DFT results

r2SCAN gives SrIrZnSn2 intermetallic (P4/nmm, #129) a magnitude of the Zn quadrupole coupling constant of 8.17 MHz and a highest NQR transition frequency for Zn of 2.45 MHz.
r2SCAN gives La3Ag2Au intermetallic (Cmmm, #65) a density of states at the Fermi energy of 0.76 per eV per atom.
r2SCAN+U predicts that the lithium indium uranium bromide LiInUBr6 (P-31c, #163) has a U spin moment magnitude (with SOC) of 1.86 μ_B and a total spin magnetic moment with spin-orbit coupling of 1.90 μB per formula unit.
r2SCAN gives the tungsten oxide WO3 (P-421m, #113) a density of states effective mass for electrons of 1.4 m₀, a conduction band effective density of states N_c at 300 K of 4.3e+19 cm^-3, an energy separation between the two lowest conduction bands of 0.45 eV, a hole effective mass of 1.7 m₀, a DOS effective mass m*_DOS (holes) of 4.9 m₀ and a valence-band effective DOS at 300 K of 2.7e+20 cm^-3.
r2SCAN gives K2LiVO4 (C2/m) an electron effective mass of 11.00 m₀.
r2SCAN gives V6MoRu intermetallic (Amm2, #38) a wavelength of the dip in reflectivity of 430 nm and a reflectance at the local minimum of the reflection spectrum of 56 %.
r2SCAN+rVV10 predicts that the francium gadolinium sulfide FrGdS4 (P4/nbm, #125) has a principal EFG component V_zz at the Fr site of -33.5 ×10²¹ V/m², an EFG asymmetry parameter η at the Fr site of 0.00, a principal EFG component V_zz at the Gd site of 3.96 ×10²¹ V/m², an EFG asymmetry parameter η at the Gd site of 0.00, a magnitude of the Gd quadrupole coupling constant of 122 MHz and a highest NQR transition frequency for Gd of 60.8 MHz.
r2SCAN+rVV10 predicts that AgAuBi6 (R-3) has a heat of formation of 0.11 eV atom⁻¹.
r2SCAN shifted to the HSE06 gap predicts that the magnesium manganese selenide MgMnSe2 (R-3m, #166) has a n_o(589 nm) of 2.82 and a c-axis refractive index at 589 nm of 2.83.
r2SCAN predicts that the iron cobalt platinum nitride Fe2CoPtN (P4/mmm, #123) has a magnetic moment per atom of 1.55 μB per atom.
r2SCAN predicts that SrPdAl11 intermetallic (C2/m, #12) has a modulus of rigidity of 39.4 GPa, an E of 102 GPa, a Poisson's ratio σ of 0.29, a density of 3.55 g/cm³, a B of 79.7 GPa and an A_U of 0.49.
r2SCAN predicts that ZrRu3Al2 (P4/mmm) has an interband imaginary permittivity ε″ at 3 eV of 18 and an interband imaginary permittivity ε″ at 5 eV of 10.
r2SCAN predicts that TaVCo intermetallic (Amm2, #38) has a largest spin magnetic moment in an atom-centered sphere of 1.21 μ_B.
r2SCAN gives TaRhGa2 intermetallic (P4/mmm, #123) a C11 of 316 GPa, a C12 of 111 GPa, a C13 of 157 GPa, a C33 of 238 GPa, a C44 of 107 GPa and a C66 of 47.4 GPa.
r2SCAN gives Ca2Pd3AuSi4 (P-4m2) (remark: metallic, and in good metals electrons carry most of the heat) a B/G of 2.50, a longitudinal acoustic velocity of 5.11 km/s, a v_t of 2.61 km/s, a Debye velocity of 2.92 km/s, a Debye characteristic temperature of 334 K and a lower limit of lattice thermal conductivity of 0.85 W m-1 K-1.
r2SCAN+rVV10 predicts that Cs2HgZn2Cl6 (P-1) has a mean Bader charge on cesium atoms of 0.88 e, a mean Bader charge on mercury atoms of 0.01 e, a mean Bader charge on zinc atoms of 1.15 e and a mean Bader charge on chlorine atoms of -0.68 e.
r2SCAN predicts that TiNbMo4 (Cmmm) has a K_0 of 222 GPa.
r2SCAN gives Ba3Pt4Sn4 (Immm) a spectral extent of optical hyperbolicity of 0.00 eV and a ⟨ε_2^inter⟩ (800–2500 nm) of 30.
r2SCAN+rVV10 predicts that the mercury indium bromide HgIn5Br6 (C2/m, #12) has a density of states effective mass for electrons of 2.3 m₀, a conduction band effective density of states N_c at 300 K of 9e+19 cm^-3, an E(next same-spin CB) − E(lowest CB) of 0.37 eV, a hole effective mass of 1.2 m₀, a DOS effective mass m*_DOS (holes) of 4.2 m₀ and a valence-band effective DOS at 300 K of 2.2e+20 cm^-3.
r2SCAN gives Ag7Se3S (Cm, #8) a ⟨V_Bader⟩(Ag) of 20.4 Å³, a ⟨V_Bader⟩(Se) of 25.6 Å³ and a ⟨V_Bader⟩(S) of 22.6 Å³.
r2SCAN predicts that the sodium silver zirconium fluoride NaAgZr2F11 (P-1, #2) has an effective electron mass at 17° to the a* axis of 7.2 m₀ and an effective electron mass along a direction 8° from [010] of 25 m₀.
r2SCAN gives CuMgSnS4 (Imma) a magnitude of the Mg quadrupole coupling constant of 1.22 MHz, a highest NQR transition frequency for Mg of 0.332 MHz, a principal EFG component V_zz at the Sn site of -6.68 ×10²¹ V/m² and an EFG asymmetry parameter η at the Sn site of 0.18.
r2SCAN predicts that T-La2CuO4 (I4/mmm, #139) has a magnitude of the Cu quadrupole coupling constant of 47.7 MHz and a highest NQR transition frequency for Cu of 23.9 MHz.
r2SCAN predicts that Sr5Ga9 intermetallic (Cmcm, #63) has a V/N of 24.4 Å³ per atom.
r2SCAN predicts that the cerium platinum boride CePt3B (P4mm, #99) has a Ce spin moment magnitude (with SOC) of 0.77 μ_B and a total spin magnetic moment with spin-orbit coupling of 0.78 μB per formula unit.
r2SCAN shifted to the HSE06 gap + spin-orbit coupling predicts that Bi4HgSeS6 (C2/m) has a theoretical offset of the absorption onset above the band gap of 0.15 eV, a photon energy hν at the 10 per micron onset of direct absorption of 1.73 eV, a direct absorption coefficient at 589 nm of 31 per μm and a maximum theoretical PV efficiency for a 0.5-micrometer-thick absorber (direct absorption only) of 24.8 %.
r2SCAN predicts that ordered BaMg0.5Zn1.5Sn2 (P-4m2, #115) has a modulus of rigidity of 30.7 GPa, an E of 75.9 GPa, a Poisson's ratio σ of 0.24, a density of 6.10 g/cm³, a B of 48.4 GPa and an A_U of 0.22.
r2SCAN predicts that Sr2Ag3Zn4In (P-4m2) has a shortest Ag–Zn distance of 2.60 angstrom, a shortest Zn–In distance of 2.72 angstrom and a shortest Sr–Zn distance of 3.40 angstrom.
r2SCAN gives MnFe5 intermetallic (Cmmm, #65) a mean Bader charge on manganese atoms of 0.25 e and a mean Bader charge on iron atoms of -0.05 e.
r2SCAN+rVV10 gives C5H9ClN6O2 (P21) an electron effective mass of 5.60 m₀.
HSE06 gives MnTaS4 (P2/m) a theoretical energy gap of 0.00 eV.
r2SCAN gives the calcium scandium rhodium germanide Ca2ScRh5Ge2 (P4/mbm, #127) a wavelength of the dip in reflectivity of 390 nm and a reflectance at the local minimum of the reflection spectrum of 34 %.